Simulation summary

DFT-PBE predicts that In3Ga2AlN6 (Cm) has a lattice constant a of 12.43 Å, a lattice constant b of 3.370 Å, a lattice constant c of 8.067 Å, a density of 6.049 g/cm³, a mean distance to the nearest neighbour of 2.012 Å and a β of the conventional cell of 104.9 °.